crystal, symmetry, case, functional, result, experiment
NbMn2AlC2, "P6_3/mmc, #194", "double counting: fixed, bands: pbesol, kelvin: 600", "PBEsol+DMFT at 600 K with a fixed double counting, paramagnetic", "paramagnet's gap by DMFT 0.0 eV; mass enhancement by DMFT 2.63; electronic heat capacity coefficient γ by DMFT, per formula unit 43.4 mJ/(mol K²); paramagnet's largest lasting local moment along one axis by DMFT 1.21 μB; largest instantaneous local moment along one axis by DMFT 2.24 μB", -
MgSiO3, P21/c, -, DFT (r2SCAN), formation energy -2.84 eV per atom, MgSiO3 (Pbca): formation enthalpy -1546 kJ/mol (298 K)
Zr2VSi, "Pbcm, #57", -, DFT (r2SCAN), density 6.00 g/cm³; energy above competing phases 37 meV/atom; cohesive energy 5.76 eV/atom; states at Fermi level 0.61 per eV per atom, -
HfCo3B2, R-3m, -, DFT (r2SCAN), formation energy -0.50 eV per atom, -